Task: estimate the r2SCAN+rVV10 result for initially bare Cu(111), after adsorbing 9.1 O per nm² (0.66 nm² cell) (remark: a rebuilt layer, which a real surface needn't reach; from a provisional projection).
Answer: back-bond strength as mean ICOHP before modification, Cu–Cu bonds that stay intact at surface Cu bonding to 1 added O -0.83 eV and final-state average ICOHP of the unbroken back bonds to Cu of surface Cu atoms having 1 added O neighbors -0.72 eV